Simulation summary

| Compound | Space group | Method | Mean distance from C to its 2 nearest neighbours [Å] | Mean distance from B to its 2 nearest neighbours [Å] |
|---|---|---|---|---|
| Sc6Fe3Zn3BC2 | C2/m | DFT (r2SCAN) | 1.804 | 1.867 |